{"compound": "intermediate in the gas-phase exchange of ligands between NbI₅ and Al(CH₃)₂Cl to give NbClI₄ and Al(CH₃)₂I", "system": "singlet state, old and new bonds both present", "method": "PW6B95-D3(BJ)//ωB97X-D3(BJ)", "remark": "not checked against measurements", "H(298 K) − ΣH(free reactants, 298 K) [kJ mol⁻¹]": -90.2}
{"compound": "the reaction HI* → H* + I* on Mo(110) precovered with 1.8 CH2CHCHCH2 per nm²", "system": "1.12 nm² cell", "method": "optB88-vdW//rev-vdW-DF2", "remark": "the same calculation in rev-vdW-DF2 missed its lab check on clean surfaces' barriers; the layer has a lower arrangement that the search missed; the saddle is mainly another motion than the bond's breaking", "reaction barrier measured from the adsorbed reactant [eV]": 0.11, "reverse reaction barrier with respect to separately adsorbed products [eV]": 2.72}
{"compound": "WC", "space_group": "P6̄m2", "system": "one F atom captured by the C monovacancy, 6 W and 8 C around F, counting C vacancy formation relative to pure C, F supplied by HF with loss of H₂", "method": "RPBE on rescaled r2SCAN geometries", "remark": "not checked against measurements", "heat of solution without zero-point correction [eV]": 3.86, "impurity solution energy after r2SCAN zero-point correction [eV]": 3.82}
{"compound": "(V_N + F) near the interface of GaN(0001) with overlying Al₂O₃", "system": "6.2 Å inside GaN from interface 2, Al₂O₃/GaN on the (0001̄) N face", "method": "HSE", "remark": "one site in one model; not checked against measurements", "F binding energy, EF at the valence band top of GaN, reference interstitial F 5.1 Å into GaN, positive when bound [eV]": 5.50, "binding energy of F (positive for bound) referenced to the F interstitial 5.1 Å deep in GaN, EF at midgap of GaN [eV]": 4.68, "F trapping energy relative to the F interstitial 5.1 Å into GaN (positive = bound), EF = EC of GaN [eV]": 2.33}
{"compound": "Ge", "space_group": "Fd3̄m", "system": "Bi substituting for Ge at the Lomer dislocation, Burgers vector 1/2⟨110⟩, line along ⟨110⟩, glide plane (001), core structure: 5/7 ring, one defect per 16.1 Å of line", "method": "r²SCAN", "remark": "this method missed its lab check in Si; the clean dislocation would itself be charged; the crystal between the cell's cores is strongly sheared", "binding energy to the dislocation in charge state +1 (positive = attractive) [eV]": 0.79}
{"compound": "amorphous Ga-Zn oxide (Ga:Zn = 1:5)", "system": "Zn atom (bonded to 4 O at 1.94 to 2.04 Å), defect-free, quenched sample 4", "method": "LAK on r2SCAN geometries", "remark": "such values missed their lab check; a learned potential made the glass", "electric quadrupole interaction constant C_Q(⁶⁷Zn) [MHz]": 24.2}
{"compound": "reaction SiH3N(CH3)2* → SiH2N(CH3)2* + H* on Si-terminated CoSi2(111) precovered with 2.7 Me-amd per nm²", "system": "1.49 nm² cell, Me-amd: N,N'-dimethylacetamidinate", "method": "rev-vdW-DF2", "remark": "this method missed its lab check on clean surfaces' barriers; an adsorbed state may be short-lived; the layer has a lower arrangement that the search missed", "reaction barrier measured from the adsorbed reactant [eV]": 0.68}
{"compound": "amorphous gallium-zinc oxide (1:1 Ga:Zn)", "system": "Ga atom (bonded to 4 O; 3.42 Å from the defect) at an O vacancy holding two H (charge 0; as two H on metals; the missing O was bonded to 2 Ga and 1 Zn; nearest metals Ga at 1.8 Å, Ga at 2.1 Å, Zn at 2.1 Å, Ga at 3.5 Å and Zn at 3.7 Å)", "method": "r²SCAN", "remark": "such values missed their lab check; a learned potential made the glass", "gallium-71 quadrupolar coupling C_Q [MHz]": 15.2, "ηQ": 0.53}
{"compound": "amorphous indium-gallium oxide (1:5 In:Ga)", "system": "O atom (bonded to 1 In and 2 Ga; 2.98 Å from the defect) at interstitial H (charge -1; as a hydroxyl; nearest metals Ga at 2.2 Å, Ga at 2.3 Å, In at 2.7 Å, Ga at 3.3 Å and Ga at 3.6 Å)", "method": "r²SCAN", "remark": "such values missed their lab check; a learned potential made the glass; the structure isn't a minimum in HSE06; it may ionize in a larger cell; metals trap two of the electrons, and in HSE06 such forms are almost never as stable as charge +1", "¹⁷O quadrupolar coupling constant C_Q [MHz]": 5.11, "ηQ": 0.22}
{"compound": "reaction Zr(CH3CH(CH2)CH3)CpCl2* → ZrCpCl2* + CH3CH(CH2)CH3* on Al-terminated D023-ZrAl3(110)", "method": "rev-vdW-DF2", "remark": "this method puts whole depositions too far uphill", "reaction energy for separately adsorbed reactants and products [eV]": -0.80}
{"compound": "an SnS-type monolayer of Si2SSe (Si and S above, Si and Se below)", "system": "in a form with no polar shift, on its own relaxed lattice", "method": "LDA", "remark": "not checked against measurements; the gap closes away from the polar form, so it's sensitive to the k-mesh; the gap closes, so it's sensitive to the k-mesh", "relative energy (polar phase set to zero) [meV per 4-atom cell]": 75.86}
{"compound": "gas-phase insertion Ni(tmeda)Cl2 + SiCl2 → Ni(SiCl3)(tmeda)Cl", "system": "tmeda: tetramethylethylenediamine", "method": "ωB97M-V//ωB97X-D3(BJ)", "remark": "this method missed its lab check on transition metals' reaction enthalpies; a ground state's spin is unsure", "ΔrH(298 K) [kJ mol⁻¹]": -133.5, "reaction free energy ΔG at 100 °C and 1 bar [kJ mol⁻¹]": -65.6, "reaction free energy ΔG at 200 °C and 1 bar [kJ mol⁻¹]": -46.3, "reaction free energy ΔG at 300 °C and 1 bar [kJ mol⁻¹]": -27.0, "reaction free energy ΔG at 400 °C and 1 bar [kJ mol⁻¹]": -7.7}
{"compound": "α-Al2O3", "space_group": "R-3c", "system": "Zr on Al's site next to Zr on Al's site, in its lowest form at each charge", "method": "DD-r2SCAN", "remark": "the spin is unsure; not checked against measurements", "E(0/+1) - E_VBM [eV]": 6.76, "rate of change with pressure of ET − EV for the (+1/0) level [meV/GPa]": 6, "linear pressure coefficient of E_CBM − ε(+1/0) [meV/GPa]": 44}
{"compound": "amorphous indium-gallium oxide (1:1 In:Ga)", "system": "O atom (neighbours Ga at 1.85 Å (which has 4 O), In at 2.00 Å (5 O), In at 2.03 Å (5 O); 2.68 Å from the defect) at an O vacancy holding one H (charge +1; as H on metal; the missing O was bonded to 3 In and 1 Ga; nearest metals Ga at 1.9 Å, In at 2.3 Å, In at 2.6 Å, In at 2.7 Å and Ga at 3.6 Å)", "method": "r²SCAN", "remark": "such values missed their lab check; a learned potential made the glass", "¹⁷O quadrupolar coupling constant C_Q [MHz]": 5.43, "ηQ": 0.35}
{"compound": "amorphous phase of In-Ga-Zn-O with 10:1:1 cation stoichiometry", "system": "O atom (bonded to 2 In and 1 Ga at 1.99 to 2.08 Å), defect-free quenched configuration #7", "method": "LAK on r2SCAN geometries", "remark": "such values missed their lab check; a learned potential made the glass", "¹⁷O quadrupolar coupling constant C_Q [MHz]": 2.67}
{"compound": "cyclo[C(CH₃)CH₂CH₂CHCH] on the Si-terminated (021) surface of ZrSi₂ (c < a < b setting)", "method": "r2SCAN+rVV10//rev-vdW-DF2", "remark": "the same calculation in rev-vdW-DF2 missed its lab check", "ΔEf [CH₄(g)/H₂(g) reference] [eV]": 5.17}
{"compound": "subsurface N_i in NbSi₂(101̄2) (Si termination)", "system": "N adlayer at 4.9 at./nm² (5 at./cell), most weakly held atom buried at its energetically preferred site 2.15–4.3 Å down, rest of the layer still on the surface", "method": "rev-vdW-DF2", "frequency ν of the softest of the three localized N modes with the host held fixed [cm-1]": 345, "frequency ν of the second stiffest of the three localized N modes with the host held fixed [cm-1]": 620, "vibrational wavenumber of N in the frozen host (highest of its three modes) [cm-1]": 794}
{"compound": "W(110) with 0.9 F per nm² on its terrace", "system": "etch step *WO + *F → WOF(g) (the W is an adatom, and takes F from the terrace), 1.13 nm² cell", "method": "r2SCAN+rVV10", "remark": "the saddle may be that of another motion", "interatomic W-F distance in the activated complex (bond made by the reaction) [Å]": 3.13, "lower bound on the magnitude of the transition-state imaginary frequency [cm-1]": 174}
{"compound": "second intermediate in the aqueous cleavage of the Y-O bond of Y(OH)2(H2O)-OSi(OH)3 (a cluster model of a silicate of Y) by H3PO4", "system": "3 further explicit waters, etchant at 1 mol/L, a path on which the metal first binds the new group; at this point: with the bond whole and a new group other than water on the metal", "method": "ωB97M-V/SMD//B3LYP-D4", "Y-O Wiberg bond order (bond to the leaving group)": 0.58, "intrinsic atomic orbital (IAO) charge of the departing oxygen [e]": -1.02}
{"compound": "o-Hf₀.₅Zr₀.₅O₂ layer with TiN(111) contacts on both sides and a surplus of 5.6 O atoms per nm²", "system": "O atom (bonded to 2 Hf at 2.11 to 2.33 Å, 1 Zr at 2.21 Å and 1 La at 2.36 Å; bonded to the added La; 4.1 Å into the orthorhombic Hf0.5Zr0.5O2 from the electrode's outer plane that the polarization points away from) at La on Zr's site (2.9 Å into the orthorhombic Hf0.5Zr0.5O2 from the electrode's outer plane that the polarization points away from) in a stack", "method": "LAK ΔSCF on r2SCAN geometries", "remark": "atoms' shifts narrowly missed their lab check; one small model of the interface; the oxide has a head-to-head domain wall", "ΔBE (O 1s, same atom, with defect minus without) [eV]": -0.36}
{"compound": "the reaction AlH(CH3)2* → Al(CH3)2* + H* on Al/Sc-terminated Al3Sc(111) precovered with 4.3 N(CH3)2 per nm²", "system": "1.16 nm² cell", "method": "optB88-vdW//rev-vdW-DF2", "remark": "the same calculation in rev-vdW-DF2 missed its lab check on clean surfaces' barriers; any barrier to entering the layer is left out", "Ea,app (from the gas-phase reactant) [eV]": -1.39}
{"compound": "HCOOH* → HCO* + OH* on CH₃/Ru(0001) (CH₃ precoverage = 5.9 nm⁻²)", "system": "1.02 nm² surface supercell", "method": "harmonic transition-state theory on RPBE//rev-vdW-DF2", "remark": "an adsorbed state may be short-lived", "log10 kb (s⁻¹ per site, unit coverages) at 300 °C": 5.1}
{"compound": "gaseous AlH3(PMe3)", "system": "name: trihydrido(trimethylphosphine)aluminium", "method": "binary-encounter-Bethe (BEB) theory on Hartree-Fock orbitals with an ωB97M-V threshold", "remark": "not checked against measurements", "electron-impact ionisation rate coefficient for Maxwellian electrons at kT = 2 eV [m³/s]": 5e-16, "electron-impact ionisation rate coefficient for Maxwellian electrons at kT = 3 eV [m³/s]": 3.9e-15, "electron-impact ionisation rate coefficient for Maxwellian electrons at kT = 5 eV [m³/s]": 2.4e-14}
{"compound": "TiO(CH₃CH(CH₃)O)(ads) → TiO(ads) + CH₃CH(CH₃)O(ads) on TiN(100) (N/Ti-terminated)", "method": "r2SCAN+rVV10//rev-vdW-DF2", "remark": "this method puts whole depositions too far uphill", "reaction energy for separately adsorbed reactants and products [eV]": 1.52}